[HSE06 on r2SCAN geometries] amorphous mixed oxide of indium, gallium and zinc in the atomic proportions 2:3:1, O atom (bonded to 1 In and 2 Ga at 1.85 to 2.22 Å), defect-free, quenched sample 6 (remark: such values missed their lab check; a learned potential made the glass): nuclear quadrupole coupling constant C_Q of ¹⁷O = -5.02 MHz
[LAK on r2SCAN geometries] amorphous indium-zinc oxide (1:3 In:Zn), O atom (bonded to 2 In and 2 Zn; 3.14 Å from the defect) at an O vacancy (charge +2; the missing O was bonded to 1 In and 3 Zn; nearest metals Zn at 2.3 Å, In at 2.3 Å, Zn at 2.6 Å, Zn at 2.7 Å and Zn at 2.7 Å) (remark: such values missed their lab check; a learned potential made the glass; the sign means little, as η is near 1): nuclear quadrupole coupling constant C_Q of ¹⁷O = 0.90 MHz
[HSE06 on r2SCAN geometries] amorphous gallium-zinc oxide (5:1 Ga:Zn), O atom (of a hydroxyl; neighbours Ga at 1.91 Å (which has 4 O), Ga at 1.94 Å (5 O); H at 0.970 Å; 0.97 Å from the defect) at interstitial H (charge +1; as a hydroxyl; nearest metals Ga at 2.4 Å, Ga at 2.5 Å, Ga at 2.9 Å, Ga at 3.0 Å and Ga at 3.0 Å) (remark: such values missed their lab check; a learned potential made the glass): nuclear quadrupole coupling constant C_Q of ¹⁷O = 8.18 MHz, quadrupole asymmetry parameter η = 0.63
[r²SCAN] amorphous In-Ga oxide (In:Ga = 2:1), O atom (of a hydroxyl; neighbours In at 2.26 Å (which has 6 O), In at 2.32 Å (6 O); H at 0.973 Å; 0.97 Å from the defect) at interstitial H (charge +1; as a hydroxyl; nearest metals In at 2.5 Å, Ga at 2.6 Å, In at 2.6 Å, Ga at 2.8 Å and In at 2.8 Å) (remark: such values missed their lab check; a learned potential made the glass): nuclear quadrupole coupling constant C_Q of ¹⁷O = -6.12 MHz, quadrupole asymmetry parameter η = 0.21
[r²SCAN] amorphous gallium-zinc oxide (2:1 Ga:Zn), O atom (bonded to 2 Ga and 1 Zn; 2.83 Å from the defect) at interstitial H (charge -1; as a hydroxyl; nearest metals Ga at 2.4 Å, Zn at 2.7 Å, Ga at 2.8 Å, Ga at 3.0 Å and Ga at 3.0 Å) (remark: such values missed their lab check; a learned potential made the glass; metals trap two of the electrons): nuclear quadrupole coupling constant C_Q of ¹⁷O = 5.70 MHz, quadrupole asymmetry parameter η = 0.39
[r²SCAN] amorphous mixed oxide of indium, gallium and zinc in the atomic proportions 1:3:2, O atom (bonded to 3 Ga; 2.17 Å from the defect) at interstitial H (charge -1; as a hydroxyl; nearest metals Zn at 2.6 Å, Zn at 2.7 Å, Ga at 2.7 Å, In at 2.8 Å and Ga at 2.9 Å) (remark: such values missed their lab check; a learned potential made the glass; metals trap two of the electrons, and in HSE06 such forms are almost never as stable as charge +1): nuclear quadrupole coupling constant C_Q of ¹⁷O = 5.87 MHz, quadrupole asymmetry parameter η = 0.23
[r²SCAN] amorphous indium-zinc oxide (5:1 In:Zn), O atom (bonded to 4 In at 2.04 to 2.33 Å), defect-free, quenched sample 7 (remark: such values missed their lab check; a learned potential made the glass): nuclear quadrupole coupling constant C_Q of ¹⁷O = 2.81 MHz, quadrupole asymmetry parameter η = 0.63
[r²SCAN] amorphous indium-zinc oxide (1:2 In:Zn), O atom (bonded to 3 Zn at 1.87 to 1.92 Å), defect-free, quenched sample 5 (remark: such values missed their lab check; a learned potential made the glass): nuclear quadrupole coupling constant C_Q of ¹⁷O = 2.43 MHz, quadrupole asymmetry parameter η = 0.38
[LAK on r2SCAN geometries] amorphous In-Ga-Zn oxide (In:Ga:Zn = 2:1:2), O atom (bonded to 1 In and 3 Zn; 3.85 Å from the defect) at interstitial H (charge -1; as a hydroxyl; nearest metals Zn at 2.5 Å, In at 2.8 Å, In at 3.0 Å, In at 3.1 Å and Zn at 3.2 Å) (remark: such values missed their lab check; a learned potential made the glass; metals trap two of the electrons, and in HSE06 such forms are almost never as stable as charge +1): nuclear quadrupole coupling constant C_Q of ¹⁷O = 2.99 MHz
[r²SCAN] amorphous gallium-zinc oxide (1:2 Ga:Zn), O atom (bonded to 1 Ga and 2 Zn; 3.27 Å from the defect) at an O vacancy holding one H (charge -1; as H on metal; the missing O was bonded to 1 Ga and 2 Zn; nearest metals Zn at 1.4 Å, Ga at 1.6 Å, Zn at 2.3 Å, Zn at 3.2 Å and Zn at 3.3 Å) (remark: such values missed their lab check; a learned potential made the glass; metals trap two of the electrons, and in HSE06 such forms are almost never as stable as charge +1): nuclear quadrupole coupling constant C_Q of ¹⁷O = 2.97 MHz, quadrupole asymmetry parameter η = 0.68
[r²SCAN] amorphous Ga-Zn oxide (Ga:Zn = 1:5), O atom (bonded to 4 Zn; 3.40 Å from the defect) at interstitial H (charge +1; as a hydroxyl; nearest metals Zn at 2.4 Å, Zn at 2.6 Å, Zn at 3.1 Å, Ga at 3.1 Å and Zn at 3.1 Å) (remark: such values missed their lab check; a learned potential made the glass): nuclear quadrupole coupling constant C_Q of ¹⁷O = 1.33 MHz, quadrupole asymmetry parameter η = 0.76
[r²SCAN] amorphous gallium-zinc oxide (1:1 Ga:Zn), O atom (bonded to 1 Ga and 2 Zn; 3.32 Å from the defect) at interstitial H (charge -1; as a hydroxyl; nearest metals Zn at 2.2 Å, Zn at 2.3 Å, Zn at 2.4 Å, Zn at 2.5 Å and Zn at 2.8 Å) (remark: such values missed their lab check; a learned potential made the glass; metals trap two of the electrons; includes a lasting rearrangement of the glass): nuclear quadrupole coupling constant C_Q of ¹⁷O = 5.04 MHz, quadrupole asymmetry parameter η = 0.88
[HSE06 on r2SCAN geometries] amorphous indium-gallium oxide (1:2 In:Ga), O atom (bonded to 1 In and 2 Ga at 1.84 to 2.14 Å), defect-free, quenched sample 3 (remark: such values missed their lab check; a learned potential made the glass): nuclear quadrupole coupling constant C_Q of ¹⁷O = 5.81 MHz
[HSE06 on r2SCAN geometries] non-crystalline InGaZnO4, O atom (bonded to 1 In and 3 Zn; 3.47 Å from the defect) at an O vacancy holding one H (charge -1; as H on metal; the missing O was bonded to 2 Ga and 1 Zn; nearest metals Ga at 1.4 Å, Zn at 1.9 Å, Ga at 2.3 Å, Ga at 3.0 Å and Zn at 3.4 Å) (remark: such values missed their lab check; a learned potential made the glass; it may ionize in a larger cell; metals trap two of the electrons, and in HSE06 such forms are almost never as stable as charge +1): nuclear quadrupole coupling constant C_Q of ¹⁷O = -2.96 MHz
[HSE06 on r2SCAN geometries] amorphous mixed oxide of indium, gallium and zinc in the atomic proportions 10:1:1, O atom (bonded to 4 In; 3.35 Å from the defect) at an O vacancy holding one H (charge +1; as H on metal; the missing O was bonded to 3 In and 1 Ga; nearest metals Ga at 1.9 Å, In at 2.3 Å, In at 2.5 Å, In at 2.8 Å and In at 3.5 Å) (remark: such values missed their lab check; a learned potential made the glass; the sign means little, as η is near 1): nuclear quadrupole coupling constant C_Q of ¹⁷O = -2.75 MHz
[LAK on r2SCAN geometries] amorphous In-Ga oxide (In:Ga = 1:1), O atom (bonded to 2 In and 2 Ga; to 1 In and 2 Ga without the defect; 3.43 Å from the defect) at interstitial H (charge -1; as a hydroxyl; nearest metals Ga at 2.3 Å, Ga at 2.6 Å, In at 2.6 Å, In at 2.9 Å and Ga at 3.1 Å) (remark: such values missed their lab check; a learned potential made the glass; metals trap two of the electrons, and in HSE06 such forms are almost never as stable as charge +1; includes a lasting rearrangement of the glass; the sign means little, as η is near 1): nuclear quadrupole coupling constant C_Q of ¹⁷O = -4.01 MHz